DFT results

r2SCAN+U gives LiCuO2 (P21/c) a BTE-calculated LTC along the a axis at 300 K using r2SCAN+U of 4.39 W/(m K), a lattice thermal conductivity along the b axis at 300 K (BTE, r2SCAN+U) of 3.82 W/(m K), a c-axis lattice thermal conductivity at 300 K from the Boltzmann transport equation with r2SCAN+U of 5.46 W/(m K), a r2SCAN+U Boltzmann-transport lattice thermal conductivity κl along the highest-κ direction at 300 K of 5.96 W/(m K), a MFP above which phonons contribute half of κL at 300 K from the Boltzmann transport equation with r²SCAN+U of 19.4 nm and an average κL at 300 K without isotope scattering (r2SCAN+U, phonon BTE) of 4.39 W/(m K).